Formula, Symmetry, Case, expt., Theory, Remark, Result
LiNiFeO3, P3m1, -, -, DFT-r2SCAN, -, mean atomic volume 9 A^3/atom
Cs4AgBiSe, R3m, -, -, DFT-HSE06, -, computed direct gap Eg^dir 1.07 eV
K3LiPt2O6, C2/m, spin polarization neglected, -, DFT-PBE, -, ΔHf -1.1 eV/atom
TlIn5S8, C2/m, -, -, DFT-r2SCAN, the crystal is unstable, energy required to release solid S 0.82 eV/atom
NaFePO4, Cmcm, -, -, r2SCAN+U, -, ΔHf -2.3 eV/atom
PrSiB3, Pmmm, spin polarization neglected, -, DFT-PBE, -, ΔHf -0.5 eV/atom
InTiCl3, C2/m, -, -, r2SCAN+U+rVV10, -, ΔHf -1.5 eV/atom
HfTaCo4, P4/mmm, -, -, DFT-r2SCAN, -, site magnetic moment (max.) 1.72 μB; spontaneous magnetization 0.00 T; absolute spin polarisation at the Fermi level 0.0 %; energy of the lowest non-ferromagnetic order relative to the ferromagnetic state 0.0 meV per magnetic atom
TaNb2S6, P-31m, -, -, r2SCAN+rVV10, -, mass density 5.30 g cm⁻³; decomposition energy (negative if stable) 32 meV atom⁻¹; E_coh 5.67 eV/atom; DOS at the Fermi level 0.61 per eV per atom
rhombohedral BiAlO3, R3c, -, "density = 8.201 g/cm³ (perovskite, from unit-cell volume)", HSE06+D3, -, computed direct gap Eg^dir 4.10 eV; computed band-gap energy (incl. SOC) 3.67 eV; mass density 8.82 g cm⁻³; decomposition energy (negative if stable) 16 meV atom⁻¹
AlAsO3, P6322, -, -, DFT-HSE06, -, computed VBM–CBM gap 5.0 eV
BaAu2Se2, C2/m, -, -, DD-r2SCANH with spin-orbit coupling, -, computed VBM–CBM gap 1.4 eV